According to vdW-DF3-opt1, the (100) face of NaBeP in #129 (9.4 Å film) has an electron affinity of 2.69 eV. According to r²SCAN+D3(BJ)-ATM, the (100) face of HfZrSn$_2$S$_8$ in #119 (12.5 Å film) has an electron affinity of 5.39 eV. According to LDA, a two-dimensional crystal of In$_2$SSe$_2$ has an electron affinity of 4.91 eV. According to GAM, the (110) face of RbLiZnO$_2$ in #12 (12.7 Å film) has an electron affinity of 1.71 eV. At the HSE06 level, the (001) face of Mg$_3$SSe$_2$ in #71 (11.4 Å film) shows an electron affinity of 3.40 eV. At the r2SCAN level, the (010) face of BaAuSbSe$_3$ in #11 (4.1 Å film) shows an electron affinity of 4.34 eV. At the HSE06 level, the (100) face of In$_4$GaN$_5$ in #44 (5.2 Å film) shows an electron affinity of 4.27 eV. At the PBEsol level, the (100) face of layered perovskite Sr$_2$TiO$_4$ (3.9 Å film) shows an electron affinity of 1.23 eV. According to HSE12s, neutral antisite As on the S sublattice in a sheet of SiAsS (36-atom cell) (remark: doubtful) has an electron affinity of 4.72 eV. According to HSE12, the (010) face of BaTeI in #71 (6.5 Å film) has an electron affinity of 2.64 eV. According to HSE06, the (11-20) surface of NaAg2TlSe2 in P-3m1 (4.5 Å film) has an electron affinity of 2.68 eV. At the HSE06 level, the (010) face of Cu$_2$GeSe$_2$Te in #44 (11.9 Å film) (remark: doubtful: this k-mesh is coarse for a metal) shows an electron affinity of 4.36 eV. According to BEEF-vdW, the (001) face of Cu$_2$ZrS$_3$ in #12 (6.4 Å film) has an electron affinity of 4.19 eV. According to HSE12s, the (110) face of RbAlO$_2$ in #122 (7.9 Å film) has an electron affinity of 1.33 eV. According to rVV10, a two-dimensional crystal of InGaSeTe in #156 (2 layers) (remark: doubtful) has an electron affinity of 5.52 eV. According to BLYP+D3, the (100) face of BaAl$_2$Te$_4$ in #125 (4.2 Å film) has an electron affinity of 2.48 eV. At the r2SCAN level, the (100) surface of Rb4GaI5 in I4 (16.9 Å film) shows an electron affinity of 1.70 eV. According to HLE17, the (100) face of BaZrN$_2$ in #129 (6.2 Å film) has an electron affinity of 1.70 eV. According to HSE06, the (100) face of K2NiF4-type Ca$_2$SiO$_4$ (8.9 Å film) has an electron affinity of 1.30 eV. At the r2SCAN level, the (100) face of KCuO$_2$ in #63 (8.9 Å film) shows an electron affinity of 3.04 eV. At the HISS level, the (11$\bar{2}$0) face of MgCdZn$_2$Te$_4$ in #156 (4.4 Å film) shows an electron affinity of 2.81 eV. At the r2SCAN level, the (110) face of NaAuC$_2$ in #123 (13.1 Å film) shows an electron affinity of 4.03 eV. At the PBEsol level, the (110) face of Ba$_2$Sn$_3$O$_8$ in #12 (11.4 Å film) shows an electron affinity of 2.98 eV. At the PBEsol+D3(BJ) level, the (11$\bar{2}$0) face of Cd$_3$Hg$_2$SeTe$_4$ in #160 (6.8 Å film) shows an electron affinity of 3.88 eV.